Sr2AuCu [P21/m], (010) surface, 6.7 Å film by r2SCAN+SOC -> calculated energy gap 0.00 eV
(10-10) CaCu2Si surface [R-3m, no. 166], slab thickness = 5.9 Å by HSE -> calculated energy gap 0.00 eV
γ-TeO2 [P212121], (100) surface, 6.4 Å film by HISS -> calculated energy gap 4.32 eV; vs experiment: bulk TeO2 (α, P41212): optical gap = 3.75 eV
(100) MoIr4Cu3Al4 surface [C2, no. 5], slab thickness = 12.2 Å by r²SCAN -> calculated energy gap 0.00 eV
(11-20) IrRh2Pt surface [R-3m, no. 166], slab thickness = 8.1 Å by HSE -> calculated energy gap 0.00 eV
BaSrNiF6 [P3m1] by HSE -> calculated energy gap 6.47 eV
Mo2Te3S [Cm, no. 8] by HSE -> calculated energy gap 1.24 eV
(110) FeCoGaSi surface [F-43m, no. 216], slab thickness = 7.9 Å by GGA-PBEsol -> calculated energy gap 0.00 eV
Sn3GeSSe7 [Cm], sheet, 1 layer by HSE06+D3 -> calculated energy gap 1.30 eV
(010) Ca2MnBiO6 surface [C2/m, no. 12], slab thickness = 5.6 Å by HSE (remark: not the ground state) -> calculated energy gap 1.90 eV
Mg5HfAu6 [C2/m, no. 12] by HISS -> calculated energy gap 0.00 eV
(110) Ba2SrGa surface [P4/mmm, no. 123], slab thickness = 11.6 Å by GGA-PBEsol -> calculated energy gap 0.00 eV
BaMg2Ge2, (100) film, about 9 Å thick, with Cd for the outermost Mg by r²SCAN -> calculated energy gap 0.00 eV
CsSrCaO6I [R3, no. 146] by HLE16 -> calculated energy gap 3.00 eV
AuCu4 [I4/m, no. 87] by GGA-PBEsol -> calculated energy gap 0.00 eV
(010) FePdSb4 surface [P21/c, no. 14], slab thickness = 12.7 Å by GGA-PBEsol -> calculated energy gap 0.00 eV
(11-20) CdInPSe surface [R3m, no. 160], slab thickness = 4.2 Å by r2SCAN+D4 -> calculated energy gap 2.25 eV
Zn6Te5Se [I222, no. 23] by HSE -> calculated energy gap 1.31 eV
BaCuBi [P-6m2] by r²SCAN -> calculated energy gap 0.00 eV
Zr3Ti2NbNi9 [Cm, no. 8] by HSE -> calculated energy gap 0.00 eV
Au2AgZn [P4/mmm], (110) surface, 8.5 Å film by r²SCAN -> calculated energy gap 0.00 eV
(100) Ni2GaGe2 surface [Pmmn, no. 59], slab thickness = 4.0 Å by HISS+SOC -> calculated energy gap 0.00 eV
WSnS2Te2 [Cm, no. 8], two-dimensional (2D) nanosheet, 3 monolayers by r2SCAN+rVV10 -> calculated energy gap 0.00 eV
SnPtSSe3 [Cm, no. 8] by HSE06+D3 -> calculated energy gap 1.04 eV
SrSe3 [P-421m, no. 113] by B3LYP -> calculated energy gap 2.47 eV
(110) ZrRuSb surface [F-43m, no. 216], slab thickness = 15.5 Å by HISS -> calculated energy gap 0.00 eV
VW, (001) film, about 9 Å thick ({110} on the underlying cubic axes) by WC -> calculated energy gap 0.00 eV
(10-10) Y3RhAl3Sn2 surface [P-62m, no. 189], slab thickness = 18.6 Å by GGA-PBEsol -> calculated energy gap 0.00 eV
(11-20) TiNiAl2 surface [P3m1, no. 156], slab thickness = 5.6 Å by HSE -> calculated energy gap 0.00 eV
K2Sb2STe3 [P1, no. 1] by mBEEF -> calculated energy gap 1.35 eV
SrPd2Sb2, (100)-oriented slab, slab thickness of about 14 Å by HISS -> calculated energy gap 0.00 eV
(010) In4AlAs3Sb2 surface [Cm, no. 8], slab thickness = 8.7 Å by HSE12 -> calculated energy gap 1.74 eV